Simulation summary

Calculations on an O atom (bonded to 1 In and 3 Zn; 3.82 Å from the defect) at interstitial H (charge -1; as H on metal; nearest metals Zn at 1.6 Å, Zn at 1.7 Å, Zn at 3.0 Å, Ga at 3.1 Å and Zn at 3.2 Å) in a-InGaZnO4 with HSE06 on r2SCAN geometries (remark: such values missed their lab check; a learned potential made the glass; usually not the lowest form at this charge) yield a C_Q (e²qQ/h) of ¹⁷O of 3.93 MHz.